Ti2GaAl3 [No. 65]
functional: DFT-PBEsol
density of states within about 0.2 eV of the Fermi energy: 0.431 states/eV per atom
G_H: 82.81 GPa
Young's modulus (Voigt–Reuss–Hill average): 200.4 GPa
orientationally averaged unscreened plasma frequency: 3.567 eV
(ρλ)_avg over directions: 17.52 10⁻¹⁶ Ω m²
Poisson's ratio (Voigt–Reuss–Hill average): 0.210

Zr5Sn [No. 65]
functional: DFT (r2SCAN)
remark: doubtful: the average over energy may be far from the value at the Fermi level itself, and can even change the other way
density of states within about 0.2 eV of the Fermi energy: 0.996 states/eV per atom